Computed values

[optB88-vdW] MnFePd2Ni4 [P4/mmm], under biaxial strain of -0.5% in the (001) plane: theoretical band gap Eg = 0.0 eV
[PBEsol] K2UO4 [I4/mmm]: theoretical band gap Eg = 2.0 eV
[rev-vdW-DF2+U+SOC] LaCo2Ge2 [I4/mmm]: theoretical band gap Eg = 0.0 eV
[HSE06] ScAlPAs [Cm]: theoretical band gap Eg = 0.7 eV
[HSE12] BaGeAs2O8 [C2/m], under biaxial strain of -0.8% in the (001) plane: theoretical band gap Eg = 5.6 eV
[HSE06] PdAuSn [F-43m]: theoretical band gap Eg = 0.0 eV
[HSE06+D3] Ge2H6O2S [Cmcm], -0.75% strain applied along the [010] axis: theoretical band gap Eg = 4.2 eV
[r2SCAN] ordered Mg0.25Zn0.75Pd [P4/mmm]: theoretical band gap Eg = 0.0 eV